NH2 adsorbed on W(110); rev-vdW-DF2; shortest N–W bond length between adsorbate and surface: 2.17 Å; r(N–H) within the adsorbate: 1.02 Å